crystal	space group	case	method	remark	surface energy [J/m²]
alpha-Sr2VO4	I4/mmm, tetragonal	(001) facet, film thickness 12.6 Å	AM05	doubtful: it includes the strain energy of another functional's geometry	0.7